Sn₃GeSe₄ (No. 8), isolated sheet, N = 2 layers by DFT-HSE06 (remark: doubtful) -> CBM depth below vacuum 3.42 eV
CdSnS2 (R3m), sheet, 2 layers by PBEsol+D3(BJ) (remark: doubtful) -> CBM depth below vacuum 5.60 eV
Mo₂S₃Se (No. 11), isolated sheet, N = 3 layers by optB88-vdW (remark: doubtful) -> CBM depth below vacuum 4.33 eV
tetragonal BiOBr (No. 129), isolated sheet, 1 layer thick by r²SCAN+D3(BJ) -> CBM depth below vacuum 4.68 eV